[PBEsol] Y2Ir3Ga (space group R-3m), Al substituting for Ga, 1 in 4: density of states within about 0.4 eV of the Fermi level = 0.636 states/eV per atom
[HSE06] MgSc2Pd4Sn (space group R-3m), neutral Pd vacancy (next to 3 Mg, 6 Pd, 4 Sc and 1 Sn), 32-atom cell: density of states within about 0.4 eV of the Fermi level = 0.348 states/eV per atom
[PBEsol] Mn₂ZnZr₃(101) slab (space group P4/mmm), t_film = 6.0 Å: density of states within about 0.2 eV of the Fermi level = 1.085 states/eV per atom, spin polarisation near the Fermi level = 3.21 %, largest spin moment on one atom = 3.407 μB
[HSE06] ordered Hf₀.₆Zr₀.₄N (space group Cm), neutral missing zirconium atom (site 2 of 2), 30 atoms/cell: density of states within about 0.4 eV of the Fermi level = 0.237 states/eV per atom